formula & symmetry & system & functional & workfunction [eV] \\
\hline
MnFeGa & P4/nmm, #129 & (110) face & r²SCAN & 4.49 \\
TcIr3 & P63/mmc & (10-10) surface & r²SCAN & 5.35 \\
SrGe2 & P-3m1 & (01-11) surface & r²SCAN & 3.72 \\
FeB-type HfSi & Pnma & (210) surface & r²SCAN & 4.15 \\